{"formula": "orthorhombic NiBaGe", "sg": "Pnma", "xc": "LDA", "density of states within about 0.4 eV of the Fermi level [states/eV per atom]": 0.626}
{"formula": "tetragonal Ag₄CaP₂", "sg": "P4₂/mnm", "case": "(001) surface plane, 10.2 Å thin film", "xc": "HSE06", "remark": "doubtful: it includes the strain energy of another functional's geometry", "surface energy [J/m2]": 0.7}
{"formula": "tetragonal Co₃Cr", "sg": "P4/mmm", "case": "neutral Co-on-Cr antisite (Co_Cr), 32-site supercell, μ_Co at the Co-rich limit", "xc": "r2SCAN+rVV10", "remark": "doubtful", "formation energy [eV]": -0.9}
{"formula": "Ti12CuNi3", "sg": "I4/mmm", "xc": "r2SCAN", "formation energy [eV/atom]": -0.1}
{"formula": "tetragonal Al₂RhRu₂Ta", "sg": "P4mm", "case": "neutral Rh vacancy (V_Rh) (site 2 of 2), supercell of 48 atoms", "xc": "PBEsol", "density of states within about 0.4 eV of the Fermi level [states/eV per atom]": 0.624}
{"formula": "NbMoSi", "sg": "P-62m", "case": "(10-10) surface, 11.9 Å film", "xc": "PBEsol", "work function [eV]": 4.4}
{"formula": "trigonal HgCd₅Te₆", "sg": "P31m", "xc": "HSE06", "remark": "doubtful: it includes the strain energy of another functional's geometry", "energy of mixing from HgTe and CdTe in the P63mc structure [meV/atom]": 1.477}
{"formula": "NiAgAl3", "sg": "R3m", "case": "(11-20) surface, 4.2 Å film", "xc": "BEEF-vdW", "work function [eV]": 4.6}
{"formula": "tetragonal TiSiSb", "sg": "P4/nmm", "case": "(100) surface plane, 10.8 Å thin film", "xc": "r2SCAN+D3(BJ)-ATM", "work function [eV]": 4.3}
{"formula": "cubic RhFe₄Cr", "sg": "F4̄3m", "case": "neutral Cr-on-Fe antisite (Cr_Fe), pure-element reservoirs, 24-atom supercell", "xc": "r2SCAN", "remark": "doubtful", "formation energy [eV]": -0.2}
{"formula": "cubic Ni₂W₃N", "sg": "P4₁32", "case": "C on the N site (C_N), 1/4 substitution", "xc": "PBEsol+DMFT", "largest lasting moment of a d shell in the paramagnet [μB]": 0.088, "largest instantaneous moment of a d shell [μB]": 1.063}
{"formula": "rhombohedral VHf₄C₅", "sg": "R3̄m", "case": "neutral C vacancy (Vac_C) (site 1 of 3), supercell of 30 atoms", "xc": "r2SCAN", "density of states within about 0.4 eV of the Fermi level [states/eV per atom]": 0.218}
{"formula": "rhombohedral BiKSSe", "sg": "R3m", "case": "(112̄0) surface plane, 8.3 Å thin film", "xc": "HSE12s", "calculated smallest direct gap [eV]": 2.579}
{"formula": "Mg3CdZn4S8", "sg": "P3m1", "case": "neutral Cd-on-Zn antisite (site 4 of 4), 64-atom cell, from the pure elements", "xc": "PET-OMat-S (machine-learned potential)", "formation energy [eV]": 0.4}
{"formula": "trigonal ordered HfS₁.₅Se₀.₅", "sg": "P3̄m1", "case": "2D sheet, 1L", "xc": "LDA", "electron affinity [eV]": 5.5}
{"formula": "ZnBr2", "case": "neutral Zn-on-Br antisite in a sheet, 36-atom cell, Zn-rich", "xc": "HSE06", "remark": "doubtful: it includes the strain energy of another functional's geometry", "formation energy [eV]": 1.9}
{"formula": "trigonal Cs₃Cl₂Br", "sg": "P3̄m1", "case": "(112̄0) surface plane, 12.4 Å thin film", "xc": "HISS", "calculated smallest direct gap [eV]": 5.408}
{"formula": "monoclinic ordered AlAs₀.₃₇₅Sb₀.₆₂₅", "sg": "Pm", "case": "Bi on the Sb site (Bi_Sb) (site 2 of 4), 1/20 substitution", "xc": "MS2", "calculated widest gap near the Fermi level [eV]": 1.132, "calculated gap between filled and empty levels [eV]": 1.132}
{"formula": "trigonal MoTiS₂Se₂", "sg": "P3m1", "case": "neutral Ti vacancy (V_Ti), supercell of 24 atoms", "xc": "EV93", "remark": "doubtful: the cell, or its vacuum, may be too small for this result", "density of states within about 0.4 eV of the Fermi level [states/eV per atom]": 0.077}
{"formula": "orthorhombic InBiS₃", "sg": "Pnma", "xc": "SG4", "remark": "doubtful: it includes the strain energy of another functional's geometry", "formation energy [eV/atom]": -0.4}
{"formula": "tetragonal Bi₂CuZnPd₁₀", "sg": "I4/mmm", "xc": "PET-OMat-S (machine-learned potential)", "bulk modulus [GPa]": 125}
{"formula": "rhombohedral ordered Ga₀.₄Al₀.₆P", "sg": "R3m", "case": "(112̄0) surface plane, 7.7 Å thin film", "xc": "r2SCAN-L", "remark": "doubtful: it includes the strain energy of another functional's geometry", "surface energy [J/m2]": 0.9}
{"formula": "rhombohedral FeLa₂LiO₆", "sg": "R3̄", "case": "neutral Li self-interstitial (Liᵢ), supercell of 40 atoms", "xc": "r2SCAN+rVV10", "remark": "not the ground state", "net spin moment of the cell [μB]": 11, "largest spin moment on one atom [μB]": 2.413}
{"formula": "monoclinic Zn₄Au₂Mg₃", "sg": "C2/m", "case": "Hg on the Zn site (Hg_Zn) (next to 2 Au, 6 Mg and 2 Zn), 1/16 substitution", "xc": "vdW-DF3-opt1", "remark": "doubtful: it includes the strain energy of another functional's geometry", "substitution energy [eV]": 0.0}